Computed values

Calculations on a coherently strained V film on fcc-Co(111) with rev-vdW-DF2 (remark: the same calculation in r2SCAN+rVV10 missed its lab check on wetting; a layer relaxed to another structure in this method) yield an energy cost per atom of placing the first monolayer in the second layer, with the substrate's top layer above it of -0.35 eV.